We ran r2SCAN+rVV10 on melt-quenched amorphous Al₀.₇₆Zr₀.₂₄O₁.₆₂ (remark: a learned potential made the glass) and found that its mass density is 3.829 g cm⁻³, its tensile modulus is 150 GPa, its average cation coordination is 5.06, its mean bond length is 1.907 Å and its formation energy per atom (E_form) is -3.32 eV per atom. We ran r2SCAN with HSE06's shift on melt-quenched amorphous As₂₄Ge₄₂Se₃₄ (remark: a learned potential made the glass) and found that its index of refraction at 1550 nm is 3.927. We ran r2SCAN with HSE06's shift on melt-quenched amorphous Ge₃₄Si₃₀Te₃₆ (remark: a learned potential made the glass) and found that its index of refraction at 1550 nm is 4.159. When melt-quenched amorphous SnO₂-Ga₂O₃-ZnO (34.5 mol% ZnO and 19 mol% Ga₂O₃, balance SnO₂) is calculated with r2SCAN with HSE06's shift (remark: a learned potential made the glass), the index of refraction at 633 nm is 2.024. We ran r2SCAN with HSE06's shift on melt-quenched amorphous Ga₁₄Ge₂₉Te₅₇ (remark: a learned potential made the glass; this method failed a lab check: Tauc gap, between like materials) and found that its calculated Tauc optical gap is 0.557 eV. When melt-quenched amorphous Al₀.₇₆Lu₀.₁₆Zr₀.₀₈O₁.₅₄ is calculated with r²SCAN (remark: a learned potential made the glass), the total dielectric constant (electronic + ionic) is 10.2. We ran r²SCAN on a-Co₆₉Fe₆Mo₉Zr₁₆ (remark: a learned potential made the glass) and found that its mass density is 8.495 g cm⁻³, its CN_avg is 12.5, its mean bond length is 2.659 Å and its formation energy per atom (E_form) is 0.0394 eV per atom. We ran r2SCAN+rVV10 on melt-quenched amorphous S₁₄Se₅₀Si₃₆ (remark: a learned potential made the glass) and found that its mass density is 3.001 g cm⁻³, its tensile modulus is 15.9 GPa, its CN_avg is 2.72, its mean bond length is 2.264 Å and its formation energy per atom (E_form) is -0.423 eV per atom.